{"formula": "BaEuRu2Ir2Ge4", "sg": "C222", "xc": "DFT-r2SCAN", "alloy formation enthalpy from the I-4m2 parent compounds BaRuIrGe2 and EuRuIrGe2 [meV per atom]": 27.43, "polycrystalline Poisson's ratio ν (Hill average)": 0.217, "longitudinal wave speed cL in a polycrystal [km/s]": 4.198, "transverse sound velocity vt of the polycrystalline aggregate [km/s]": 2.525, "Debye temperature from elastic wave velocities [K]": 308.3}